Li3Sc3ZrS8 in R-3m
functional: r²SCAN shifted to the HSE06 gap
refractive index for 589 nm light polarised normal to the c axis: 2.86
nc(589 nm): 2.55

AgAu2Cd4 in R-3m
functional: r2SCAN meta-GGA
bare conduction-electron plasma energy Ep: 7.17 eV
lowest principal unscreened plasma frequency: 6.35 eV
energy of the lowest plasmon mode: 6.97 eV
plasmonic quality factor −ε1/ε2 at 633 nm: 3.1
solar absorptance at zero transmittance: 19 %
visible transmittance T_vis at a film thickness of 10 nm: 45 %

CaMnO3 in R-3
functional: r²SCAN+U
avg. Bader charge (Ca): 1.58 e
avg. Bader charge (Mn): 2.00 e
avg. Bader charge (O): -1.19 e

SrLa2S2F4 in I4/mmm
functional: HSE06 hybrid DFT
calculated smallest direct gap: 2.74 eV
bandgap calculated with spin–orbit coupling (SOC): 2.69 eV